Calculated properties

Ba2LuPO6 (Fm-3m), biaxially strained by +1.6% in the (001) plane | DFT-r2SCAN | total (electronic + ionic) dielectric constant 24.6
Cd2ZnSeTe2 (I-4m2) | PET-MAD-S 1.6 (machine-learned potential) | lowest optical-branch frequency at the BZ center (negative for an imaginary mode) 43.35 1/cm
3C-SiC (F-43m), +0.5% biaxial strain in the (110) plane | Tersoff (force field) | strain energy per atom 0.866 meV per atom | direction-averaged in-plane stress σ_ip (positive for tension) 2.815 GPa
K4H2O2BrCl (Pm) | DFT-r2SCAN | K-site bond distance averaged over the first neighbor shell 2.885 Å
In2GaAlP4 (P3m1), at 8 GPa | DFT-r2SCAN (remark: without LO-TO splitting) | highest-frequency Γ mode without LO–TO splitting 486 1/cm
CaGeP2 (I-42d) | r2SCAN-L | heat of formation -0.60 eV atom⁻¹
Mg2PtZn (P4/mmm) | DFT (LDA) | D(E) averaged from about 0.2 eV below to about 0.2 eV above E_F 0.301 states/eV per atom
SrMg2P2 (I4/mmm) | DFT-HSE06 | theoretical smallest direct gap 1.973 eV
gudmundite (FeSbS) | DFT-HSE06 | theoretical electronic band gap 1.39 eV
CsVTe3 (C2221) | DFT-HSE06 | D(E) averaged from about 0.2 eV below to about 0.2 eV above E_F 0.174 states/eV per atom
HfVZn (P4/nmm) | DFT-PBEsol (remark: doubtful: the cell is unstable against strain in DFT) | C11 145.6 GPa | C12 166.5 GPa | C13 104.2 GPa | C33 245.3 GPa | C44 69.22 GPa
Mg2NbPd3 (P4/mmm) | N12 | mean atomic volume 15.6 Å³/atom
La2HfN (Immm) | v2-sregTM | theoretical electronic band gap 0.00 eV
CuNb2Sb3 (P-4m2), -0.75% uniaxial strain parallel to [001] | PET-MAD-S 1.6 (machine-learned potential) | strain energy per atom 0.525 meV per atom | longitudinal stress in uniaxial tension (+) or compression (−) -1.152 GPa
BaNi2P4 (Immm) | DFT-PBEsol | electron-phonon mass enhancement parameter λ 0.296 | 300 K electron mean free path 9.947 nm
In2AlP2Sb (P3m1) | RPA@r2SCAN | heat of formation -0.29 eV atom⁻¹
Sn (Cmce) | DFT (LDA) | D(E) averaged from about 0.4 eV below to about 0.4 eV above E_F 0.552 states/eV per atom | maximum zone-centre phonon frequency ω_max of the modelled cell 123.4 1/cm
Ag2PS3 (Imm2) | DFT-PBEsol | D(E) averaged from about 0.2 eV below to about 0.2 eV above E_F 0.241 states/eV per atom | Voigt–Reuss–Hill shear modulus 16.98 GPa | Hill-averaged Young's modulus 46.80 GPa | ν_VRH 0.378 | polycrystalline longitudinal sound velocity 4.330 km s⁻¹ | speed of sound (shear waves, polycrystal) 1.918 km s⁻¹
Zr3C (Immm) | SevenNet-0 (machine-learned potential) | Voigt–Reuss–Hill shear modulus 28.58 GPa | Hill-averaged Young's modulus 77.46 GPa | ν_VRH 0.355 | polycrystalline longitudinal sound velocity 4.584 km s⁻¹ | speed of sound (shear waves, polycrystal) 2.173 km s⁻¹ | Θ_D (elastic) 270.0 K
Tl2CdPbBr6 (R3), in the unit cell of Tl2SrPbBr6 | DFT-r2SCAN | theoretical smallest direct gap 2.912 eV
In4P3As (P3m1), +2.4% uniaxial strain along [0001] | vdW-DF3-opt2 | strain energy per atom 4.394 meV per atom | longitudinal stress in uniaxial tension (+) or compression (−) 2.322 GPa
HfWSe2Te2 (P3m1), on the lattice of VWSe2Te2 | LDA+SOC | D(E) averaged from about 0.2 eV below to about 0.2 eV above E_F 0.460 states/eV per atom
Zr2Pt3In2 (R-3m) | DFT-HSE06 | D(E) averaged from about 0.2 eV below to about 0.2 eV above E_F 0.388 states/eV per atom
HfNbN2 (Pmm2) | DFT-HSE06 (remark: doubtful: it includes the strain energy of another functional's geometry) | heat of formation -1.27 eV atom⁻¹